1. Ir(111) clean surface, reaction MoCl5 → MoCl4* + Cl* (dissociative adsorption), 1.02 nm² cell: r²SCAN+rVV10 d(Mo–Cl) at the TS (bond cleaved) 3.01 Å, lower bound on the size of the imaginary frequency along the reaction coordinate at the TS 60 cm^-1